r2SCAN+D3(BJ) gives the (010) surface of Hg3Zn2Te5 (Imm2) (11.2 Å thin film) an electron affinity of 4.0 eV.
PBEsol+U predicts that the (010) surface of BeZnTe2 (Pna2_1) (4.1 Å thin film) has an electron affinity of 3.1 eV.
r²SCAN predicts that the (100) surface of Ruddlesden-Popper Ba2SnO4 (I4/mmm) (4.2 Å thin film) has an electron affinity of 1.7 eV.
HISS gives the (001) surface of Ca2CdO3 (Immm) (20.0 Å thin film) an electron affinity of 1.3 eV.
r²SCAN predicts that the (101) surface of Rb2TeCl6 (I4/m) (17.7 Å thin film) has an electron affinity of 3.4 eV.
HSE12s gives the (010) surface of LaSeO3F (P2_1/m) (7.4 Å thin film) (remark: doubtful: the cells may differ in a second way, such as a distortion that only some of them made, so their differences needn't come from the stated change) an electron affinity of 1.5 eV.
r²SCAN gives a (110) film of Pb3S2I2 (about 12 Å thick (on the ordered crystal's own axes), with Sr for the outermost Pb) an electron affinity of 3.8 eV.
r²SCAN gives the (100) surface of LiCl2 (P-1) (10.5 Å thin film) an electron affinity of 4.2 eV.
HISS predicts that the (100) surface of BiMnO3 (Pnma) (8.4 Å film) (remark: doubtful: this k-mesh is coarse for a metal) has an electron affinity of 4.2 eV.
HSE12 gives the (100) surface of CuIn2PSe2 (I-4m2) (6.2 Å thin film) an electron affinity of 4.5 eV.
r²SCAN gives the (11-20) surface of CaBi2O6 (P-31m) (11.1 Å thin film) an electron affinity of 6.3 eV.
PBEsol gives the (100) surface of AgInSe2 (Pna2_1) (14.6 Å thin film) an electron affinity of 5.0 eV.